{"compound": "amorphous SiO2 with 4.1 OH per nm²", "system": "band of the symmetric Si-O stretch of O bonded to C and Si (mixed with the Si-C stretch of CH2 bonded to C and Si; one mode per cell) at the reacting site after the step O-H* + Si(nPr)(OMe)3 → O-Si(nPr)(OMe)2* + MeOH, 1.5 nm² cell", "method": "rev-vdW-DF2", "remark": "one small patch, and a learned potential made the glass; the product may have lower forms", "mean length of the stretching bonds [Å]": 1.655}
{"compound": "an intermediate of the gas-phase ligand exchange WH3F3 + AlH3 → WH4F2 + AlH2F", "system": "singlet, with both the old and the new bonds", "method": "ωB97X-D3(BJ)", "Al-F distance (bond that the reaction forms) [Å]": 1.80, "Al-F Mayer bond order (bond that the reaction forms)": 0.64}
{"compound": "aqueous equilibrium [Ce(H2O)8]³⁺ + CH3O3S⁻ ⇌ [Ce(CH3O3S)(H2O)8]²⁺", "system": "ligand, in any protonation state: methanesulfonate", "method": "PBE0-D3(BJ)/SMD//B3LYP-D4 with 12 explicit outer waters", "remark": "the same calculation in ωB97M-V/SMD missed its lab check; the method's mean absolute error on like measurements is 3.3 log units", "log10 of the binding constant at 25 °C": 1.1}
{"compound": "elementary step CH3C(O)CC(CH3)O* → CH3CCC(CH3)O* + O* on RhAl(110) (Al/Rh termination) precovered with 5.9 O nm⁻²", "system": "slab cell with a surface area of 1.01 nm²", "method": "RPBE//rev-vdW-DF2", "remark": "the surface itself rearranges", "activation barrier from the adsorbed reactant [eV]": 1.00, "reverse activation barrier from the separately adsorbed products [eV]": 1.08, "energy of the transition state less that on the clean surface, both relative to the gas [eV]": 0.04}